DFT results

When monoclinic La3YAu4Pb4 intermetallic in C2/m is calculated with r2SCAN meta-GGA, the average of the 3 shortest interatomic distances from the Pb site is 2.850 angstrom.

We ran r2SCAN meta-GGA on monoclinic ordered Ba0.25Sr0.75AuPb in C2/m and found that its average of the 3 shortest interatomic distances from the Pb site is 2.873 angstrom.

We ran DFT (PBEsol) on monoclinic Y2Co2CPb2 in C2/m and found that its average of the 3 shortest interatomic distances from the Pb site is 2.623 angstrom.

When monoclinic SnPbSSe in Pm is calculated with rev-vdW-DF2, the average of the 3 shortest interatomic distances from the Pb site is 2.865 angstrom.

When monoclinic Pb2ZnO2Cl2 in C2/m is calculated with r²SCAN+rVV10, the average of the 3 shortest interatomic distances from the Pb site is 2.352 angstrom.